DFT results

Formula & Space group & System & Method & Remark & Result & experiment \\
\hline
PdAgGa$_{2}$ & P$\bar{3}$m1 & - & r2SCAN & - & E$_{f}$ -0.21 eV atom⁻¹ & - \\
platinum sesquioxide & Cmmm & - & r2SCAN & - & E$_{f}$ -0.42 eV atom⁻¹ & - \\
CuCoF$_{3}$ & P$\bar{1}$ & - & r²SCAN+U & - & volumetric mass density 5.07 g/cm^3; formation energy with respect to competing phases 38 meV per atom; DOS at E$_{F}$ 0.06 per eV per atom & - \\
YVGe & I4/mmm & - & r2SCAN & - & volumetric mass density 5.74 g/cm^3; formation energy with respect to competing phases 25 meV per atom; E$_{coh}$ 4.92 eV atom⁻¹; DOS at E$_{F}$ 0.35 per eV per atom & - \\
Be$_{2}$V(PO$_{4}$)$_{2}$ & P$\bar{3}$c1 & double counting: following, bands: r2scan, kelvin: 600 & r²SCAN+DMFT at 600 K, paramagnetic & - & paramagnetic bandgap E$_{g}$ calculated with DMFT 5.3 eV; largest dynamically screened local magnetic moment along a single axis in the paramagnetic phase (DMFT) 3.00 μ_B; largest equal-time local moment along one axis in DMFT 3.03 μ_B & - \\
Mg$_{2}$MnRuN$_{4}$ & Cm & - & r2SCAN & - & calculated smallest direct gap 0.63 eV & - \\
Li$_{2}$MgAs$_{2}$ & P31m & - & r²SCAN+rVV10 & the crystal is unstable & energy liberated on incorporation of O$_{2}$ 10.91 eV per molecule & - \\
Ir$_{2}$PdGe & P2$_{1}$/m & - & r2SCAN & - & volumetric mass density 15.78 g/cm^3; formation energy with respect to competing phases 70 meV per atom; E$_{coh}$ 5.77 eV atom⁻¹; DOS at E$_{F}$ 0.53 per eV per atom & - \\
Te$_{2}$SO$_{7}$ & Pmn2$_{1}$ & - & HSE06+D3 & - & net spin moment 0.00 μB/atom & - \\
Ba5Ti8ReO23 & P1 & - & r²SCAN+U & - & E$_{f}$ -3.22 eV atom⁻¹ & - \\
MgHg3O4 & R-3m & - & r²SCAN+rVV10 & - & calculated smallest direct gap 0.50 eV & - \\
AcCoO$_{3}$ & R$\bar{3}$c & - & r2SCAN & - & weight fraction released as O$_{2}$ in the first step 7.2 % & - \\
vanadium arsenide & P6$_{3}$/mmc & - & r²SCAN+rVV10 & - & volumetric mass density 6.47 g/cm^3; E$_{coh}$ 4.67 eV atom⁻¹; DOS at E$_{F}$ 0.31 per eV per atom & VAs (Pnma): density 6.28 g/cm³ \\
Ru$_{2}$B$_{3}$ & P6$_{3}$/mmc & - & revTPSS & - & net spin moment 0.00 μB/atom & - \\
FeGa$_{2}$Al & Cmcm & - & r2SCAN & - & volumetric mass density 6.40 g/cm^3; E$_{coh}$ 3.54 eV atom⁻¹; DOS at E$_{F}$ 0.26 per eV per atom & - \\
FeInIrS$_{5}$ & Cc & - & r²SCAN+rVV10 & - & cell volume per atom 16.8 Å³ per atom & - \\